First-principles data

crystal; system; method; remark; shortest bond length Ga-O [Å]; longest bond length Ga-O [Å]; bond length Ga-N (to the adsorbate) [Å]
pristine am-InGaZnO₄ surface; "surface Ga atom (bonded to 3 O, and to N of the adsorbate; 1.0 Å below the adsorbate-free surface's top heavy atom) beside reacted Ta(NMe2)5 (split into C8H24N4Ta (on Ga and O) and C2H6N (on Ga)), θ = 0.86 nm⁻²"; r²SCAN+rVV10; "one small patch, and a learned potential made the glass; other products may be lower"; 1.79; 1.93; 1.92